First-principles data

crystal, case, theory, remark, result
a-SiO2 (4.1 OH/nm²), "reaction O-[C4H12NSi]* + Hf(NMe2)4 → O-Hf(NMe2)3* + [C4H12NSi]NMe2 (Hf(NMe2)4 = tetrakis(dimethylamido)hafnium) at a full inhibitor layer of bis(dimethylamino)dimethylsilane (bound by SiMe2(NMe2)2 + H* → SiC4H12N* + C2H7N; 2.1 per nm²), 1.45 nm² cell", optB88-vdW//r2SCAN+rVV10, not checked against measurements; one patch of a glass that a learned potential made; the slab has a lower form, "transition-state energy referenced to the reactants at infinite separation 1.00 eV; activation barrier from the adsorbed state 1.99 eV; reaction energy with the products still adsorbed, referenced to the separated reactants -0.23 eV; reaction energy to the fully separated products, referenced to the separated reactants -0.38 eV"
amorphous InGaZnO4 quenched at 270 K/ps, "In atom (neighbours O at 2.12, 2.14, 2.16, 2.17 and 2.17 Å; nearest metal In at 3.02 Å), defect-free, quenched sample 2", HSE06 ΔSCF on r2SCAN geometries, not checked against measurements; a learned potential made the glass, In 3d BE shift vs. mean In BE of the defect-free film 0.23 eV